Simulation summary

Sc4Ru3Ge (space group R-3m) was studied in DFT (r2SCAN), where its mean atomic volume equals 16.7 Å^3/atom. Within DFT (r2SCAN), Y₂NbRu₅Si₂ (space group P4/mbm) is found to have a mean atomic volume of 16.2 Å^3/atom. Within r2SCAN+rVV10, CeYBr3 (space group C2/m) is found to have a mean atomic volume of 31.4 Å^3/atom. Sr₃Fe₂ZrO₉ (space group P3̄m1) was studied in r2SCAN+U, where its mean atomic volume equals 12.3 Å^3/atom. Within DFT (r2SCAN), Pd₃Au₃In (space group R3̄m) is found to have a mean atomic volume of 18.2 Å^3/atom. Ca₂Pt₄Zn₃Ga (space group P4̄m2) was studied in DFT (r2SCAN), where its mean atomic volume equals 18.5 Å^3/atom. Ti₂Pt₃Cu₄ (space group C2/m) was studied in DFT (r2SCAN), where its mean atomic volume equals 13.7 Å^3/atom. Within DFT (r2SCAN), HgCrSeO₆ (space group C2) is found to have a mean atomic volume of 11.6 Å^3/atom. InTa₂S₆ (space group P3̄m1) was studied in DFT (r2SCAN), where its mean atomic volume equals 21.9 Å^3/atom. MnRh₄Al₃ (space group I4/mmm) was studied in DFT (r2SCAN), where its mean atomic volume equals 13.4 Å^3/atom. Within DFT (r2SCAN), Ba₂SnGe₂ (space group Cmmm) is found to have a mean atomic volume of 31.6 Å^3/atom. Within r2SCAN+rVV10, Rb₂K₃BaBr₆ (space group C2/m) is found to have a mean atomic volume of 37.2 Å^3/atom. Within DFT (r2SCAN), BaCa3F8 (space group Pm-3m) is found to have a mean atomic volume of 15.0 Å^3/atom. RhPt₃Sn (space group Cmcm) was studied in DFT (r2SCAN), where its mean atomic volume equals 15.8 Å^3/atom. CaMgAg4Ga2 (space group R-3m) was studied in DFT (r2SCAN), where its mean atomic volume equals 18.9 Å^3/atom. Yb₂Ga (space group Pnma) was studied in DFT (r2SCAN), where its mean atomic volume equals 25.9 Å^3/atom.